| formula | space group | lab value | theory | remark | energy of formation [eV per atom] |
|---|---|---|---|---|---|
| sodium cesium niobium oxide Na2CsNbO4 | I-42m | - | HSE06 | - | -2.3 |
| K2TeCl4I2 | I4/m | - | LAK | doubtful: it includes the strain energy of another functional's geometry | -1.3 |
| monoclinic Al2SrO4 | - | formation enthalpy = -554.98 kcal/mol, or -3.438 eV/atom (298 K) | GAM | - | -2.6 |
| barium strontium lead telluride BaSrPb4Te6 | C2/m | - | r²SCAN | - | -1.0 |
| intermetallic Sc2RuNi | P4/mmm | - | OFR2 | - | -0.6 |
| ordered InP0.25As0.75 | Pmm2 | - | r²SCAN | - | -0.4 |
| intermetallic Ti3Fe2Ga | P4/mmm | - | MACE-MPA-0 (machine-learned potential) | - | -0.4 |
| Cs2K2TiTe4 | C222 | - | MS2 | doubtful: it includes the strain energy of another functional's geometry | -1.0 |
| Ba2Ca2Ag4AsP3 | Cm | - | optB86b-vdW | doubtful: it includes the strain energy of another functional's geometry | -0.8 |
| intermetallic V3Zn | Cmmm | - | PBEsol | - | 0.0 |
| titanium gold nitride Ti3AuN2 | P63/mmc | - | PBEsol | - | -1.5 |
| MgAlPSe | R3m | - | r²SCAN | - | -1.0 |
| intermetallic Fe2SnPb | Imm2 | - | PBEsol | - | 0.2 |
| Mo3N | P-6m2 | - | HSE06 | - | 0.0 |
| Ca3Se2Te | P-3m1 | - | PBEsol+D3 | - | -1.9 |
| CuHf4C2S | P-6m2 | - | r²SCAN | - | -1.0 |
| intermetallic Zr2AgGa | Fm-3m | - | r²SCAN+rVV10 | - | -0.3 |
| intermetallic La3Zn | P4/mmm | - | rMS-RPBEl | doubtful: it includes the strain energy of another functional's geometry | -0.2 |
| ZrNb2CN2 | I4/mmm | - | PBEsol | - | -1.1 |
| InCdPSe | R3m | - | GAM | - | -0.3 |
| intermetallic FeCo3 | R-3m | - | SevenNet-l3i5 (machine-learned potential) | - | 0.1 |
| ScGaAlN3 | P-3m1 | - | PET-OMAD-S (machine-learned potential) | - | -1.2 |
| lithium lutetium arsenide Li3LuAs2 | P-3m1 | - | HSE06 | doubtful: it includes the strain energy of another functional's geometry | -1.1 |
| Ga3Cs3Sb2AsH3 | R3 | - | r²SCAN | - | -0.4 |
| intermetallic Zr3ScIn2Al2 | I4mm | - | MS-B86bl | - | -0.4 |
| stannite ZnCu2SiSe4 | - | - | SevenNet-0 (machine-learned potential) | - | -0.4 |
| intermetallic V5Zn | Cmmm | - | PET-OMAD-S (machine-learned potential) | - | 0.0 |
| MgIr2Al3 | P4/mmm | - | MACE-MPA-0 (machine-learned potential) | - | -0.6 |
| Cd6S3SeTe2 | P3m1 | - | HSE06 | - | -0.7 |
| intermetallic PdPtNi8 | P4/m | - | AM05 | doubtful: it includes the strain energy of another functional's geometry | 0.0 |
| TaW3GeSi7 | P4mm | - | rVV10 | - | -0.2 |
| ZrNiCu4 | F-43m | - | PBEsol | - | -0.2 |